Computed values

Ba2ScTaO6 (No. 123) / revTPSS (remark: doubtful) / electron effective mass: 0.44 m_e
Sn4S5Se3 (No. 160), -2.25% uniaxial strain along [1-100], other dimensions held / DFT-LDA (remark: doubtful: the gap is so narrow that the bands may be inverted) / electron effective mass: 0.29 m_e
PbBrI, two-dimensional structure / GGA-PBE / electron effective mass: 0.30 m_e
SrTiO3 (STO) (No. 74), -2.4% biaxial strain in the (001) plane, other dimensions held / GGA-PBE / electron effective mass: 0.62 m_e; vs observed: SrTiO3 (phase not stated): electron mass 4.9 m_e (5.3e+20 carriers per cm³, 4.2 K, density-of-states, all ellipsoids, n-type hydrogen-reduced, magnetic susceptibility)
Cs2PdI6 (No. 139), +1% biaxial strain in the (001) plane / GGA-PBEsol (remark: doubtful: the gap is so narrow that the bands may be inverted) / electron effective mass: 0.15 m_e
orthorhombic silicon diselenide, -1.5% biaxial strain in the (100) plane / PBEsol+D3(BJ) / electron effective mass: 0.66 m_e
Zr3Si3N8 (No. 174) / r²SCAN / electron effective mass: 0.48 m_e
InGaSTe (No. 31) / rSCAN / electron effective mass: 0.26 m_e
ferroelectric lithium tantalate (No. 161) / TASK (remark: doubtful) / electron effective mass: 1.02 m_e
rhombohedral Al4C3 (R-3m), +1.5% biaxial strain in the (0001) plane / GGA-PBEsol (remark: doubtful) / electron effective mass: 0.34 m_e
HfSn3O8 (P-42m) / optB88-vdW / electron effective mass: 0.24 m_e
Mg2SSe (No. 123) / r²SCAN / electron effective mass: 0.32 m_e
BaCaTi2O6 (No. 123) / GGA-PBE / electron effective mass: 0.59 m_e
SrAg4CaO4 (No. 5) / GGA-PBE / electron effective mass: 0.95 m_e
LaBiAl2O6 (No. 155) / GGA-PBE / electron effective mass: 0.33 m_e
MnReS4 (No. 2), -2.25% uniaxial strain along [001], other dimensions held / PBE+D3(BJ) (remark: doubtful) / electron effective mass: 3.42 m_e
Pb5Zn3S7Se (No. 156) / GGA-PBE / electron effective mass: 1.03 m_e
YCl3 (yttrium(III) chloride), two-dimensional structure, -0.75% biaxial strain in its plane / GGA-PBE (remark: doubtful) / electron effective mass: 2.35 m_e
GeSiO4 (No. 5), at 3 GPa / GGA-PBE / electron effective mass: 0.56 m_e
Al6PAs3Sb2 (No. 25) / DFT-LDA / electron effective mass: 0.38 m_e
Sr2Bi2O4BrCl (No. 38), -1.5% biaxial strain in the (001) plane / GGA-PBE (remark: doubtful) / electron effective mass: 0.64 m_e
HfZr2TiO8 (No. 21), +3% biaxial strain in the (001) plane / GGA-PBEsol / electron effective mass: 0.92 m_e
K2LaLuTe4 (C2/m) / GGA-PBEsol (remark: doubtful) / electron effective mass: 0.49 m_e
ZrPtGe (No. 216) / LDA+SOC / electron effective mass: 1.13 m_e